Simulation summary

Calculations on a surface Ta atom (bonded to 10 Ta, and to 2 Cl of the adsorbate; 0.2 Å above the adsorbate-free surface's top heavy atom; one of 2 alike) beside the adsorbed product of the step TiCl3* → TiCl2* + Cl* (earlier: TiCl4 dissociates at its bond to Cl) on bare Ta(110) (coverage 0.81 per nm²) with r2SCAN on r2SCAN+rVV10 geometries (remark: may be in another magnetic state; the product may have lower forms) yield a Bader charge on Ta in the ground state of 0.28 e and a final-state partial charge on Ta from Bader analysis, including the charge of the core hole of -0.41 e.